First-principles data

When a C atom (bonded to H and 2 C, and to W of the surface; C-C 1.50 to 1.52 Å, C-surface W 2.24 Å; one of 2 alike) of intact adsorbed RuCp2 on adsorbate-free W (110) facet (0.88 nm⁻² coverage) is calculated with RPBE ΔSCF on r²SCAN+rVV10 geometries (remark: not checked against measurements; partly dissociated, with a bond stretched by over 18%), the work-function-corrected C 1s BE shift (adsorbate-free surface Φ added) relative to C bonded to H, 2 C and Ru in gas-phase Ru(C5H5)2 is -1.55 eV. We ran HSE06 ΔSCF on r²SCAN+rVV10 geometries on a Cl atom (bonded to Hf, and to C of the surface) of intact adsorbed HfCl4 on bare diamond(100), with symmetric dimers (2×1) (0.99 nm⁻² coverage) (remark: its lab check passed, but had no case like this; a lower magnetic state wasn't used) and found that its binding energy Eb of the chlorine 2p3/2 level with respect to the vacuum level of the surface without adsorbates (calibrated to one measured line) is 205.86 eV. We ran HSE06 + one-dimensional multiphonon theory on Pt on Zr's site in monoclinic ZrO2 in P21/c (net spin 1 μB at charge -3 and 0 μB at charge -4, in a metastable form at charge -3) (remark: it has rearranged away from the named sites; one charge is never the lowest (negative U); the repulsion is overstated; such values missed their lab check badly, and real capture can be far faster) and found that its electron trapping cross-section at 300 K, direct multiphonon mechanism, trap charge -3 before capture is 1.3e-20 cm², its electron trapping cross-section at 150 K, direct multiphonon mechanism, trap charge -3 before capture is 3.9e-22 cm², its electron trapping cross-section at 450 K, direct multiphonon mechanism, trap charge -3 before capture is 6.5e-20 cm², its Cn (300 K, direct multiphonon capture, defect charge q = -3 before capture) is 8.8e-14 cm³/s and its local Arrhenius activation energy of the electron-capture cross-section σn at about 300 K, trap charge -3 before capture is 0.11 eV. We ran r²SCAN on a Ge substitutional on Ga neighboring F at an interstitial site (Ge_Ga–F_i) in gallium mononitride (charge 0, Cs symmetry, local vibrational mode: the 2nd highest of 8 found about its light atoms) (remark: further local modes may be missing) and found that its squared amplitude of the normalised mass-weighted eigenvector on one N atom at a distance of 2.28 Å from the defect F is 0.38, its squared amplitude of the normalised mass-weighted eigenvector on one N atom at a distance of 2.30 Å from the defect F is 0.26, its squared amplitude of the normalised mass-weighted eigenvector on one N atom at a distance of 2.31 Å from the defect F is 0.14, its KE(defect F)/KE(mode) is 0.12 and its squared amplitude of the normalised mass-weighted eigenvector on one N atom at a distance of 2.43 Å from the defect F is 0.02. We ran GGA-PBEsol on randomly placed In atoms on Al sites in NiAl in Pm-3m (25.0 per 100 lattice sites, or 50% of the Al sites) and found that its volumetric mass density is 8.00 g/cm^3 and its volumetric strain with respect to the ideal crystal with an equal number of sites (error bar of at least 0.5 percentage points) is 15.3 %. We ran r²SCAN ΔSCF on an Al substitutional on Hf neighboring a F substitutional on O (Al_Hf–F_O) in hafnium zirconate in Pc (polar orthorhombic phase, Hf and Zr in alternate (001) planes, charge -2, on the O site with 2 Hf at 2.04 to 2.13 Å and 1 Zr at 2.17 Å, atom: Hf with 6 O at 2.01 to 2.25 Å and 1 F at 2.37 Å, 2.4 Å from the defect) (remark: such values missed their lab check, which had only other elements; the frozen core may make Hf's shifts 10 to 20% too large; less sure, as charge may have moved towards the hole) and found that its Hf 4f core-level shift (CLS) referenced to the ideal bulk crystal is -0.41 eV and its final-state term of the Hf 4f CLS (referenced to the defect-free bulk) is -0.40 eV. When interstitial Cl in amorphous In-Ga-Zn oxide (In:Ga:Zn = 5:1:3) (mean over sites, Fermi level at the conduction band minimum, against ½Cl2) is calculated with DD-PBE0 (remark: a learned potential made the glass; not checked against measurements), the formation energy of the defect in the -1 charge state is -0.82 eV. We ran r²SCAN ΔSCF on r²SCAN+rVV10 geometries on a C atom (in C7H18NSi, which has no bond to the surface; bonded to 2 H, N and C; one of 2 alike) of reacted trimethyl(pyrrolidino)silane (turned into C7H18NSi (with H from the slab, with no bond to the surface)) on hydroxylated anatase TiO2(001), with 4.7 terminal OH per nm² (coverage 0.78 per nm²) (remark: not checked against measurements; the real surface's full reconstruction is left out; other products may be lower) and found that its core-level C 1s binding-energy shift (relative to C bonded to 2 H, N and C in gaseous SiMe3(NC4H8)) is 0.97 eV, its initial-state part of the C 1s shift (relative to C bonded to 2 H, N and C in gaseous SiMe3(NC4H8)) is 1.98 eV and its final-state (screening) part of the C 1s shift (relative to C bonded to 2 H, N and C in gaseous SiMe3(NC4H8)) is -1.01 eV. When the band of the C-N stretch of NH bonded to C and Si (mixed with the rock of CH3 bonded to C; Si-N stretch of NH bonded to C and Si; one mode per cell) at the reacting site before the step O-H* + O-SiH2(NHtBu)* → (O)2SiH2* + tBuNH2 (earlier: SiH2(NHtBu)2 binds at O-H and loses NHtBu as tBuNH2) on a-InGaZnO4 terminated by OH at an areal density of 6.9 nm⁻² (simulation cell of 1.2 nm²) is calculated with r²SCAN+rVV10 (remark: such values missed their lab check in r2SCAN+rVV10; one small patch, and a learned potential made the glass), the ω_harm is 1012 cm^-1. When α-Ga2O3 (R-3c) with Mo/(Mo+Ga) = 6.25% (2.6×10²¹ cm⁻³) (neutral dopants arranged periodically, fixed undoped r2SCAN cell, without spin-orbit interaction) is calculated with LAK on r²SCAN geometries (remark: not checked against measurements), the average energy of the spin-minority Mo d-derived level within the conduction band, referenced to the valence-band maximum is 5.96 eV, the lowest energy of the minority-spin Mo d-like level lying in the conduction band, measured from the valence-band maximum is 5.72 eV, the maximum energy of the minority-spin Mo d level within the conduction band above the VBM is 6.15 eV, the occupancy of the minority-spin Mo d level in the conduction band is 0.0 % and the percentage of the minority-spin Mo d level in the conduction band residing on the Mo atom is 78 %. We ran r²SCAN on N bound to the Ni vacancy in nickel disilicide in Fm-3m (vacancy creation plus N insertion beside 3 Si, NH3 dissociating to supply N and give off H2, removed Ni at the pure element's chemical potential) (remark: not checked against measurements) and found that its solution energy E_sol excluding zero-point energy is 3.81 eV and its solution energy E_sol including zero-point energy is 3.40 eV. When a Zn atom (bonded to 4 O; 3.38 Å from the defect) at an O vacancy (charge 0; the missing O was bonded to 1 In and 3 Zn; nearest metals Zn at 1.3 Å, Zn at 1.5 Å, Zn at 2.1 Å, In at 2.6 Å and In at 3.4 Å) in amorphous In-Zn oxide (In:Zn = 1:5) is calculated with HSE06 on r²SCAN geometries (remark: such values missed their lab check; a learned potential made the glass; includes a lasting rearrangement of the glass), the ⁶⁷Zn quadrupole coupling constant (C_Q) is 13.9 MHz. When the gas-phase ligand exchange In(C2H5)F2 + Zn(C2H5)2 → In(C2H5)2F + Zn(C2H5)F is calculated with ωB97X-D3(BJ), the bond length r(In–F) (reactant 1, reacting bond) is 1.95 Å, the MBO(In–F) for the reacting bond in the first reactant is 0.84, the In Hirshfeld charge (first reactant) is 0.78 e, the internuclear distance of the reacting Zn–C bond in the second reactant is 1.96 Å, the Zn-C Mayer BO (reacting bond, reactant 2) is 0.97 and the Zn Hirshfeld charge (reactant 2) is 0.48 e. When initially bare GaAs(110), after adsorbing 4.4 HCl per nm² (1.35 nm² cell) is calculated with r²SCAN+rVV10 (remark: from a provisional projection), the average Cl–Ga ICOHP of added Cl bonded to 1 Ga is -6.59 eV and the mean ICOBI per Cl–Ga bond, added Cl with 1 Ga neighbors is 0.89. We ran rev-vdW-DF2 on solid V(S2CNEt2)3 (P21/c molecular crystal with 4 formula units in the primitive unit cell) and found that its ⟨V–S⟩ is 2.434 Å, its nearest S–H distance between neighboring molecules is 2.76 Å, its nearest C–H distance between neighboring molecules is 2.69 Å and its nearest N–H distance between neighboring molecules is 2.75 Å. We ran r²SCAN+rVV10 on the etch step (*Ge)2(*GeH)Ge• + CCl4(g) → (*Ge)2(*GeH)GeCl + CCl3(g) (the dangling bond taking Cl from CCl4) on hydrogen-passivated Ge(100)-2×1 surface with one hydrogen atom on each dimer atom (in-plane cell area of 1.28 nm²) (remark: its k-points omit Γ, so the gap may be too wide) and found that its position of the slab's highest filled level prior to reaction, with the vacuum level set to zero is -4.93 eV, its lowest unoccupied level of the slab relative to the vacuum level before reaction is -4.18 eV and its highest occupied eigenvalue of the reacted slab, referenced to the vacuum level, with no gas-phase products present is -5.22 eV. We ran LC-ωPBE-D3(BJ)/SMD//B3LYP-D4 on the In(OH)2(H2O)-AsH2 + H2O2 reaction in water (In–As bond oxidation, cluster model of InAs) (cluster-continuum, 1 added explicit waters, etchant at 1 M, stepwise oxidative path) (remark: this method missed its lab check; includes the metal's uptake of water; the metal may hold too few waters) and found that its free energy of the product complex with respect to the isolated reactants at 25 °C is -266.2 kJ mol⁻¹. We ran r²SCAN on an O atom (bonded to 2 Ga and 1 Zn; 3.86 Å from the defect) at an O vacancy holding one H (charge -1; as H on metal; the missing O was bonded to 2 Ga and 1 Zn; nearest metals Zn at 1.7 Å, Ga at 1.9 Å, Zn at 2.5 Å, Zn at 3.0 Å and Ga at 3.1 Å) in a-Ga-Zn-O (cation ratio Ga:Zn = 1:1) (remark: not checked against measurements; a learned potential made the glass; metals trap two of the electrons; includes a lasting rearrangement of the glass; without the cell's charged background, about 0.2 eV higher per unit of positive charge; with the core hole its sign may differ) and found that its O 1s binding energy shift without final-state effects, relative to the O average in the defect-free film is 0.03 eV and its O 1s BE shift (initial state only, same atom, defective minus pristine) is 0.19 eV. When SiCl4 on Si-terminated CoSi2(111) with a preadsorbed PF3 density of 1.8 × 10¹⁴ cm⁻² (A = 1.12 nm²) is calculated with RPBE//rev-vdW-DF2 (remark: the same calculation in rev-vdW-DF2 missed its lab check on clean surfaces), the adsorption energy (negative values indicate binding) is 0.24 eV and the change in adsorption energy relative to the clean surface (positive = weaker binding) is 0.01 eV. We ran r²SCAN+rVV10 on the reaction Al(CH3CN)2* + 3 F* → Al vacancy + AlF3(CH3CN)2(g) at a top Al atom (originally bonded to 6 F) on alpha-AlF3 (01-12), 6-fold coordinated site (cell area 1.92 nm²) (remark: not checked against measurements; a state may be metastable) and found that its E_des of the etch product is 5.27 eV. When GaP (space group F-43m) doped with Cd to 1.5×10²¹ cm⁻³ (6.25% substitution of Ga) (neutral dopants arranged periodically, fixed undoped r2SCAN cell, without spin-orbit interaction) is calculated with r²SCAN (remark: not checked against measurements), the height of the valence-band maximum (VBM) above the Fermi energy is 0.288 eV and the energy difference between the conduction band edge and the Fermi level (Ec − EF) is 2.072 eV. When a C atom (bonded to 2 H, C and S) of intact adsorbed EtSH on β-Si3N4 (10-10) surface without adsorbates (0.76 nm⁻² coverage) is calculated with r²SCAN on r²SCAN+rVV10 geometries, the Bader charge on C in the ground state is -0.10 e. When a Ga atom (with a share of the trapped electrons; neighbours O at 1.89, 1.93 and 1.95 Å; nearest metal In at 2.71 Å; 1.59 Å from the defect) at an O vacancy (charge 0; the missing O was bonded to 1 In and 2 Ga; nearest metals Ga at 1.6 Å, In at 1.7 Å, Ga at 1.9 Å, Ga at 3.0 Å and Ga at 3.4 Å) in a-In-Ga-O (cation ratio In:Ga = 1:2) is calculated with r²SCAN (remark: not checked against measurements; a learned potential made the glass; with the core hole its sign may differ), the Ga 1s binding energy shift without final-state effects, relative to the Ga average in the defect-free film is 0.21 eV and the Ga 1s BE shift (initial state only, same atom, defective minus pristine) is 0.17 eV. We ran GGA-PBEsol on Pd at the Σ17 (410)[001] symmetric tilt grain boundary in fcc Cu (one solute atom per 0.79 nm²) (remark: only its sign in r2SCAN was checked against measurements) and found that its Rice-Wang embrittlement energy per solute atom, signed negative for embrittlers and positive for cohesion enhancers, solute at its lowest-energy site on either fracture surface is 0.39 eV.